Computed values

Calculations on BiTeF [P6<sub>3</sub>mc] with PBE+D3(BJ) yield a ρ of 7.373 g cm⁻³, a mean nearest-neighbour distance of 2.705 Å, a cell parameter a of 4.153 Å, a unit-cell parameter c of 10.72 Å and an average nearest-neighbor distance at the 3-coordinate F site of 2.557 Å. With GGA-PBEsol, we obtain for WZrO<sub>5</sub> [Pm] a ρ of 6.150 g cm⁻³, a mean nearest-neighbour distance of 1.898 Å, a cell parameter a of 3.882 Å, a lattice constant b of 3.794 Å, a unit-cell parameter c of 6.571 Å and a β angle of the conventional unit cell of 97.84 degrees. With GGA-PBE, we obtain for Cu3ZnO4 [Imm2] a ρ of 5.852 g cm⁻³, a mean nearest-neighbour distance of 1.983 Å, a cell parameter a of 3.396 Å, a lattice constant b of 8.321 Å, a unit-cell parameter c of 6.428 Å and an average nearest-neighbor distance at the 5-coordinate Cu site of 2.065 Å. Calculations on Pb<sub>4</sub>SSe<sub>2</sub>Te [Pm] with rev-vdW-DF2 yield a ρ of 7.891 g cm⁻³, a mean nearest-neighbour distance of 3.017 Å, a cell parameter a of 4.420 Å, a lattice constant b of 4.394 Å, a unit-cell parameter c of 12.42 Å and a β angle of the conventional unit cell of 90.04 degrees. With GGA-PBE, we obtain for copper (Cu) [Fm-3m] a ρ of 8.906 g cm⁻³, a mean nearest-neighbour distance of 2.559 Å, a cell parameter a of 3.619 Å and an average nearest-neighbor distance at the 12-coordinate Cu site of 2.559 Å. As measured, it has a density of 8.92 g/cm³ (fcc, 298 K) and a = 3.615 Å (ccp). Calculations on Sn3N4 [P31c] with GGA-PBEsol yield a ρ of 5.788 g cm⁻³, a mean nearest-neighbour distance of 2.030 Å, a cell parameter a of 9.105 Å, a unit-cell parameter c of 6.588 Å and an average nearest-neighbor distance at the 4-coordinate Sn site of 2.041 Å. When Sn3N4 (γ, spinel, Fd-3m) is measured, the density is 7.42 g/cm³. Calculations on beryllium silicon nitride (BeSiN<sub>2</sub>) [P3m1] with GGA-PBE yield a ρ of 3.157 g cm⁻³, a mean nearest-neighbour distance of 1.730 Å, a cell parameter a of 2.894 Å, a unit-cell parameter c of 4.722 Å and a shortest interatomic distance involving Be of 1.743 Å. Experiment gives BeSiN2 (wurtzite, P63mc) a density of 3.24 g/cm³ (X-ray density). Calculations on chalcopyrite SnMgAs<sub>2</sub> [I-42d] with GGA-PBE yield a ρ of 4.254 g cm⁻³, a mean nearest-neighbour distance of 2.645 Å, a cell parameter a of 6.152 Å, a unit-cell parameter c of 12.08 Å and an average nearest-neighbor distance at the 4-coordinate Sn site of 2.654 Å. Calculations on Zn<sub>3</sub>MgO<sub>4</sub> [Pmm2] with GGA-PBE yield a ρ of 4.788 g cm⁻³, a mean nearest-neighbour distance of 1.994 Å, a cell parameter a of 3.277 Å, a lattice constant b of 6.537 Å, a unit-cell parameter c of 4.605 Å and an average nearest-neighbor distance at the 4-coordinate O site of 2.001 Å. With r²SCAN, we obtain for NbVC<sub>2</sub> [R-3m] a ρ of 6.885 g cm⁻³, a mean nearest-neighbour distance of 2.153 Å, a cell parameter a of 3.069 Å, a unit-cell parameter c of 29.79 Å and an average nearest-neighbor distance at the 6-coordinate V site of 2.118 Å. With GGA-PBE, we obtain for MgCdCu2O4 [P3m1] a ρ of 5.208 g cm⁻³, a mean nearest-neighbour distance of 2.017 Å, a cell parameter a of 3.331 Å, a unit-cell parameter c of 21.76 Å and an average nearest-neighbor distance at the 4-coordinate Cu site of 1.994 Å. With GGA-PBEsol, we obtain for Fe<sub>4</sub>CdP<sub>4</sub>S [I4/mmm] a ρ of 4.766 g cm⁻³, a mean nearest-neighbour distance of 2.174 Å, a cell parameter a of 8.709 Å, a unit-cell parameter c of 4.518 Å and an average nearest-neighbor distance at the 5-coordinate Fe site of 2.300 Å. With rev-vdW-DF2, we obtain for indium(III) chloride (InCl<sub>3</sub>) [P2<sub>1</sub>/c] a ρ of 3.204 g cm⁻³, a mean nearest-neighbour distance of 2.375 Å, a cell parameter a of 8.457 Å, a lattice constant b of 5.306 Å, a unit-cell parameter c of 10.75 Å and a β angle of the conventional unit cell of 108.1 degrees. Experimentally, InCl3 (C2/m) has a density of 3.45 g/cm³. With GGA-PBEsol, we obtain for TiHfPb<sub>2</sub>O<sub>6</sub> [I4/m] a ρ of 9.532 g cm⁻³, a mean nearest-neighbour distance of 2.110 Å, a cell parameter a of 5.638 Å, a unit-cell parameter c of 8.076 Å and an average nearest-neighbor distance at the 12-coordinate Pb site of 2.837 Å. Calculations on Pt8SiGe3 [P-6m2] with GGA-PBE yield a ρ of 15.75 g cm⁻³, a mean nearest-neighbour distance of 2.547 Å, a cell parameter a of 4.183 Å, a unit-cell parameter c of 12.57 Å and a mean first-shell distance at the Pt site of 2.876 Å. With rev-vdW-DF2, we obtain for ZrSnVSe<sub>6</sub> [P3m1] a ρ of 5.706 g cm⁻³, a mean nearest-neighbour distance of 2.650 Å, a cell parameter a of 3.706 Å, a unit-cell parameter c of 17.97 Å and an average nearest-neighbor distance at the 6-coordinate Zr site of 2.686 Å. With GGA-PBE, we obtain for beta-silicon nitride a ρ of 3.104 g cm⁻³, a mean nearest-neighbour distance of 1.750 Å, a cell parameter a of 7.686 Å, a unit-cell parameter c of 2.934 Å and an average nearest-neighbor distance at the 4-coordinate Si site of 1.752 Å. When it is measured, the density is 3.2 g/cm³ (β, whisker) and a = 7.608, c = 2.91 Å (β). Calculations on In<sub>2</sub>Ga<sub>2</sub>PAs<sub>3</sub> [Cm] with GGA-PBEsol yield a ρ of 5.242 g cm⁻³, a mean nearest-neighbour distance of 2.478 Å, a cell parameter a of 13.72 Å, a lattice constant b of 4.112 Å, a unit-cell parameter c of 7.123 Å and a β angle of the conventional unit cell of 99.96 degrees. Calculations on ahrensite (iron orthosilicate) (+3% biaxial strain in the (001) plane) with GGA-PBE yield a ρ of 4.664 g cm⁻³, a mean nearest-neighbour distance of 1.790 Å, a d<sub>min</sub>(Si–first shell) of 1.672 Å, a longest center-to-vertex distance in the Si coordination polyhedron of 1.672 Å and a relative change in the (001) interplanar spacing of -2.682 %. In the lab, unstrained Fe2SiO4 (spinel, Fd-3m) shows a density of 4.848 g/cm³ (from X-ray cell). Calculations on NbPI [P-6m2] with PBE+D3(BJ) yield a ρ of 6.181 g cm⁻³, a mean nearest-neighbour distance of 2.618 Å, a cell parameter a of 3.620 Å, a unit-cell parameter c of 23.75 Å and an average nearest-neighbor distance at the 3-coordinate I site of 2.840 Å. With GGA-PBEsol, we obtain for CuRhLa<sub>2</sub>Sb<sub>4</sub> [P-4m2] a ρ of 7.939 g cm⁻³, a mean nearest-neighbour distance of 2.916 Å, a cell parameter a of 4.431 Å, a unit-cell parameter c of 9.923 Å and an average nearest-neighbor distance at the 4-coordinate Rh site of 2.623 Å. Calculations on GaAlPN [Pm] with GGA-PBEsol yield a ρ of 3.942 g cm⁻³, a mean nearest-neighbour distance of 2.029 Å, a cell parameter a of 4.806 Å, a lattice constant b of 3.479 Å, a unit-cell parameter c of 7.140 Å and a β angle of the conventional unit cell of 90.26 degrees. Calculations on HfNi4Sn [F-43m] (+1% biaxial strain in the (001) plane) with r²SCAN yield a ρ of 10.96 g cm⁻³, a mean nearest-neighbour distance of 2.544 Å, a d<sub>min</sub>(Hf–first shell) of 2.817 Å, a longest center-to-vertex distance in the Hf coordination polyhedron of 2.970 Å and a relative change in the (001) interplanar spacing of -1.066 %. With GGA-PBE, we obtain for ZrTiC<sub>2</sub> [P4/mmm] a ρ of 5.768 g cm⁻³, a mean nearest-neighbour distance of 2.266 Å, a cell parameter a of 3.219 Å, a unit-cell parameter c of 4.531 Å and an average nearest-neighbor distance at the 6-coordinate Zr site of 2.273 Å. With GGA-PBEsol, we obtain for Ru<sub>2</sub>Co [P-3m1] a ρ of 11.61 g cm⁻³, a mean nearest-neighbour distance of 2.557 Å, a cell parameter a of 2.619 Å, a unit-cell parameter c of 6.285 Å and an average nearest-neighbor distance at the 3-coordinate Ru site of 2.557 Å. With GGA-PBE, we obtain for gadolinium nickel borocarbide (GdNi<sub>2</sub>B<sub>2</sub>C) [I4/mmm] a ρ of 7.725 g cm⁻³, a mean nearest-neighbour distance of 1.868 Å, a cell parameter a of 3.593 Å, a unit-cell parameter c of 10.27 Å and an average nearest-neighbor distance at the 4-coordinate Gd site of 2.541 Å. In the lab, GdNi2B2C (I4/mmm) shows a = 3.588, c = 10.392 Å (298 K). Calculations on PtSSe [P3m1] (P3m1 order with 40% unlike pairs) with PBE+D3(BJ) yield a ρ of 9.169 g cm⁻³, a mean nearest-neighbour distance of 2.454 Å, a cell parameter a of 3.673 Å and a unit-cell parameter c of 23.72 Å. With GGA-PBEsol, we obtain for Al<sub>5</sub>P<sub>4</sub>Bi [I-4] a ρ of 3.491 g cm⁻³, a mean nearest-neighbour distance of 2.404 Å, a cell parameter a of 8.886 Å, a unit-cell parameter c of 5.636 Å and an average nearest-neighbor distance at the 4-coordinate Bi site of 2.675 Å. Calculations on rock-salt ScP [Fm-3m] with GGA-PBEsol yield a ρ of 3.492 g cm⁻³, a mean nearest-neighbour distance of 2.623 Å, a cell parameter a of 5.247 Å and an average nearest-neighbor distance at the 6-coordinate P site of 2.623 Å. When it is measured, the density is 3.364 g/cm³ (X-ray) and a = 5.312 Å (NaCl type). With GGA-PBEsol, we obtain for lutetium tantalate (LuTaO<sub>4</sub>) [P-4m2] a ρ of 10.72 g cm⁻³, a mean nearest-neighbour distance of 2.067 Å, a cell parameter a of 3.528 Å, a unit-cell parameter c of 5.226 Å and an average nearest-neighbor distance at the 4-coordinate Lu site of 2.124 Å. In the lab, LuTaO4 (phase not stated) shows a density of 9.75 g/cm³. Calculations on LaB<sub>12</sub>Sn [P4/mmm] with GGA-PBEsol yield a ρ of 4.486 g cm⁻³, a mean nearest-neighbour distance of 1.864 Å, a cell parameter a of 4.151 Å, a unit-cell parameter c of 8.321 Å and an average nearest-neighbor distance at the 24-coordinate Sn site of 3.060 Å. With DFT-LDA, we obtain for aluminum nitride (AlN) [Pa-3] a ρ of 3.469 g cm⁻³, a mean nearest-neighbour distance of 1.821 Å, a cell parameter a of 5.394 Å and a shortest interatomic distance involving Al of 1.821 Å. In experiments on AlN (2H, P63mc), the density is 3.26 g/cm³.